Task: estimate the r2SCAN+rVV10 result for the etch step (*O)SiF3 + HCl(g) + NH3(g) → *OH + NH3(g) + SiClF3(g) (HCl breaking the last Si-O back bond, with NH3 as the proton's relay; once the site has reacted with 2 HF) on α-cristobalite SiO2(101) with 4.9 single silanols per nm² (1.63 nm² cell).
Answer: highest occupied level of the slab (before the step, relative to vacuum) -8.26 eV, lowest unoccupied level of the slab (before the step, relative to vacuum) -1.62 eV, highest occupied level of the slab (after the step, with any gaseous product gone, relative to vacuum) -8.05 eV and lowest unoccupied level of the slab (after the step, with any gaseous product gone, relative to vacuum) -1.48 eV